## La2Co4Ge3P (#99)
r2SCAN results
calculated band gap: 0.0 eV